DFT results

Within HSE06@PBE, a freestanding sheet of CdI2-type hafnium(IV) selenide (1 layer) is found to have a CBM depth below vacuum of 4.57 eV.
Within DFT-PBEsol, the monoclinic AlGa5P6(010) surface (space group Cm) (11.7 Å film) is found to have an ionization potential of 5.27 eV.